{"compound": "CuInPd₂Sc₄", "space_group": "R3̄m", "system": "(101̄0) face, film thickness 5.4 Å", "method": "r²SCAN", "WF [eV]": 3.45}
{"compound": "FeGaInO₄", "space_group": "Imma", "system": "neutral gallium-on-iron antisite (GaFe), 28-atom simulation cell, with respect to the elemental phases", "method": "PBEsol", "E_form [eV]": -0.85}
{"compound": "C₂SiTi", "space_group": "P4̄m2", "system": "neutral interstitial lithium atom (Liᵢ), 32-atom simulation cell, with respect to the elemental phases", "method": "HSE06", "remark": "doubtful: it includes the strain energy of another functional's geometry", "E_form [eV]": 0.54}
{"compound": "NbNiP₂", "space_group": "P6₃/mmc", "method": "PBEsol", "density of electronic states g(E) within roughly 0.2 eV on either side of the Fermi level [states/eV per atom]": 0.417, "polycrystalline shear modulus in the Voigt-Reuss-Hill approximation [GPa]": 114.8, "polycrystalline Young's modulus (Hill) [GPa]": 288.4, "elastic tensor component C11 [GPa]": 308.5, "elastic tensor component C12 [GPa]": 137.8, "elastic tensor component C13 [GPa]": 125.8}
{"compound": "MnMoV₂", "space_group": "Pmma", "method": "HSE06", "calculated energy band gap [eV]": 0.00}
{"compound": "Sr2Pd", "space_group": "I4/mcm", "system": "(101) surface, 5.1 Å film", "method": "HSE06", "density of electronic states g(E) within roughly 0.2 eV on either side of the Fermi level [states/eV per atom]": 0.492}
{"compound": "AlInSe₂", "space_group": "Pmn2₁", "method": "PBEsol", "atomic volume [Å^3/atom]": 23.8}
{"compound": "Ta2W2Se7Te", "space_group": "Pm", "system": "neutral W vacancy (next to 4 Se and 2 Te), 24-atom cell, from the pure elements", "method": "HSE06", "remark": "doubtful: it includes the strain energy of another functional's geometry", "E_form [eV]": 2.69}